substitutional Si on the Hf site in the TiN(001)/m-HfO2(010)/TiN(001) MIM stack, O-rich by 3.7 per nm², 3.6 angstrom from the electrode's outer atomic plane at interface no. 1, inside monoclinic HfO2, bonding partners 6 O, 9.4×10¹³ per square centimetre by PBEsol (remark: one site in one model) → Bader charge transfer from defect to electrode, in electrons gained by the electrode 0.09, Bader charge of the Si atom 3.21 e
oxygen vacancy in TiN(001)/a-ZrO2/TiN(001) stack with 5.2 extra O atoms per nm², at interface 2, 2.0 Å away from the last atomic plane of the electrode, bonded to 1×Ti and 2×Zr, 8.6×10¹³ cm⁻² by LAK (remark: one site in one model; the defect moves or rebonds away from this site; includes another atom's leaving its site) → Bader charge transfer from defect to electrode, in electrons gained by the electrode 1.02
B interstitial in an Mo(110)/amorphous Al2O3/Mo(110) stack, 1.6 Å from the outermost atomic plane of the electrode at interface 1, 8.9×10¹³ cm⁻² by PBEsol (remark: one site in one model) → Bader charge transfer from defect to electrode, in electrons gained by the electrode -0.78, Bader charge of the B atom -1.94 e
H on O's site in a stack of orthorhombic Hf0.5Zr0.5O2 between TiN(111) electrodes with 5.6 more O per nm², 1.2 Å from the electrode's outer plane at interface 2, at a site bonded to 3 Ti + 1 Zr, 6.3×10¹³ per cm² by HSE06 (remark: one site in one model; run without spin) → Bader charge transfer from defect to electrode, in electrons gained by the electrode 0.37, Bader charge of the H atom -0.78 e
an O vacancy in a stack of amorphous Al2O3 between TiN(001) electrodes, 2.2 Å from the electrode's outer plane at interface 1, at a site bonded to 3 Al + 1 Ti, 8.6×10¹³ per cm² by PBEsol (remark: one site in one model) → Bader charge transfer from defect to electrode, in electrons gained by the electrode 0.17
N on O's site in a stack of amorphous HfO2 between Ru(0001) electrodes, 1.4 Å from the electrode's outer plane at interface 1, at a site bonded to 3 Hf + 1 Ru, 10.5×10¹³ per cm² by HSE06 (remark: one site in one model; the defect moves or rebonds away from this site; run without spin) → Bader charge transfer from defect to electrode, in electrons gained by the electrode -0.14, Bader charge of the N atom -1.34 e
an O vacancy in a stack of amorphous HfO2 between TaN(001) electrodes with 4.8 more O per nm², 2.0 Å from the electrode's outer plane at interface 2, at a site bonded to 2 Hf + 1 Ta, 8.0×10¹³ per cm² by LAK (remark: one site in one model; the defect moves or rebonds away from this site) → Bader charge transfer from defect to electrode, in electrons gained by the electrode 1.21
H interstitial in an amorphous SiO2 stack sandwiched between TaN(001) electrodes, with 4.0 more O atoms per nm², 1.6 Å from the outermost atomic plane of the electrode at interface 1, 8.0×10¹³ cm⁻² by LAK (remark: one site in one model) → Bader charge transfer from defect to electrode, in electrons gained by the electrode -0.36, Bader charge of the H atom -0.49 e
N_O substitution in the Mo(110)/amorphous SiO2/Mo(110) sandwich containing 1.8 extra O per nm², at interface 1, 1.5 Å away from the last atomic plane of the electrode, bonded to 2×Mo and 1×Si, 8.9×10¹³ cm⁻² by PBEsol (remark: one site in one model) → Bader charge transfer from defect to electrode, in electrons gained by the electrode -0.32, Bader charge of the N atom -1.73 e
F on O's site in a stack of orthorhombic Hf0.5Zr0.5O2 between W(001) electrodes with 6.0 more O per nm², at interface 1, 2.4 Å away from the last atomic plane of the electrode, bonded to 1×W and 2×Zr, 7.5×10¹³ cm⁻² by PBEsol (remark: one site in one model) → Bader charge transfer from defect to electrode, in electrons gained by the electrode 0.45, Bader charge of the F atom -0.77 e
an O vacancy in a stack of amorphous Al2O3 between W(110) electrodes, 1.3 Å from the electrode's outer plane at interface 2, at a site bonded to 1 Al + 3 W, 8.8×10¹³ per cm² by HSE06 (remark: one site in one model) → Bader charge transfer from defect to electrode, in electrons gained by the electrode 1.04
La on Al's site in a stack of amorphous Al2O3 between TaN(001) electrodes with 4.8 more O per nm², 2.6 Å from the electrode's outer plane at interface 1, at a site bonded to 4 O, 8.0×10¹³ per cm² by PBEsol (remark: one site in one model) → Bader charge transfer from defect to electrode, in electrons gained by the electrode 0.06, Bader charge of the La atom 2.04 e
O site occupied by N in a stack of amorphous Ta2O5 between two TiN(001) contacts, at interface 1, 2.1 Å away from the last atomic plane of the electrode, bonded to 2×Ta and 1×Ti, 8.6×10¹³ cm⁻² by HSE06 (remark: one site in one model) → Bader charge transfer from defect to electrode, in electrons gained by the electrode -0.32, Bader charge of the N atom -1.56 e
Cl on O's site in a stack of monoclinic HfO2(010) between Pt(111) electrodes, 2.1 Å from the electrode's outer plane at interface 1, at a site bonded to 2 Hf + 1 Pt, 9.4×10¹³ per cm² by PBEsol (remark: one site in one model) → Bader charge transfer from defect to electrode, in electrons gained by the electrode 0.34, Bader charge of the Cl atom -0.58 e
an O vacancy in a stack of amorphous HfO2 and amorphous SiO2 between TiN(001) electrodes with 1.7 more O per nm², 2.1 Å from the electrode's outer plane at interface 1 (with the amorphous HfO2), at a site bonded to 2 Hf + 1 Ti, 8.6×10¹³ per cm² by LAK (remark: one site in one model; the defect moves or rebonds away from this site) → Bader charge transfer from defect to electrode, in electrons gained by the electrode 1.23